Simulation summary

PBEsol run on tetragonal Ca2O6TiV in P4/mmm, #123 (remark: doubtful) finished: magnetization M = 0.05 μB per atom